DFT (PBEsol) run on PdPtSi2 [P4mm], -1% uniaxial strain along [100] finished: cell volume per atom = 14.1 Å³ per atom
HSEsol run on Al₅Cu₄Ir [P4/mmm, No. 123] finished: cell volume per atom = 13.0 Å³ per atom
HSE06+D3 run on CdClI [P-1], Cm order with 58% unlike pairs finished: cell volume per atom = 32.7 Å³ per atom
DFT (PBEsol) run on B₅P₂AsSb₂ [R3m, No. 160] finished: cell volume per atom = 14.5 Å³ per atom